Sc5Zr3 in Cmmm, No. 65 by DFT (r2SCAN) => cell volume per atom 24.0 Å³/atom
Ta2Pd9Al in P4/mmm, No. 123 by DFT (r2SCAN) => average imaginary part of the interband relative permittivity (800–2500 nm) 25
SrHCl3 in P2_1/c, No. 14 by DFT (r2SCAN) => CBM effective mass 0.44 m₀
Li2ZnSn2 in I4_1/amd, No. 141 by DFT (r2SCAN) => color coordinate L* 77, a* (CIELAB colour) 2, CIELAB b* -4, CIELAB chroma C* 5